{"formula": "BaTl", "sg": "#139", "xc": "r2SCAN meta-GGA", "magnetic moment [μB/atom]": 0.00}
{"formula": "Tl2F3", "sg": "#14", "xc": "r²SCAN+rVV10", "shear modulus [GPa]": 7, "Young's modulus [GPa]": 19}
{"formula": "CaEuO2", "sg": "#166", "xc": "r²SCAN+U, with Eu²⁺ and U = 5 eV", "r2SCAN+U bandgap with 4f electrons treated as valence [eV]": 0.84}
{"formula": "Li2TcCl6", "sg": "P-31c", "xc": "r2SCAN meta-GGA", "cell volume per atom [Å³ per atom]": 21.2}